Computed values

Hf2ZrS4Se2 (P3m1); SevenNet-l3i5+D3(BJ) (machine-learned potential) (remark: without LO-TO splitting); top zone-centre optical mode 357 cm^-1
Lu2NS (R3m); PBEsol; atomic volume 15.9 Å³ per atom
InP, +3.6% [001]/[110] shear strain; PBEsol; lowest q = 0 optical phonon frequency ν_opt (minus sign if imaginary) 291.8 cm^-1
wolframite-type GaTaO4 (P2/c), +1.2% isotropic strain within the (001) plane; B3LYP (remark: without LO-TO splitting); top zone-centre optical mode 817 cm^-1
W4C2SiGe (P-6m2); HSE06; C33 387.7 GPa; C44 103.1 GPa; ν (Hill average) 0.348; polycrystalline P-wave velocity 5.313 km/s; polycrystalline transverse sound velocity 2.566 km/s; Debye temperature derived from elastic moduli 365.4 K
filled beta-cristobalite-type CsTaN2; optB88-vdW (remark: without LO-TO splitting); top zone-centre optical mode 1110 cm^-1
CsK2Br3 (I4/mmm); rev-vdW-DF2; relative energy vs. the P-3m1 polymorph 23.22 meV atom⁻¹
HfIrAl (F-43m); r²SCAN; compression modulus 155 GPa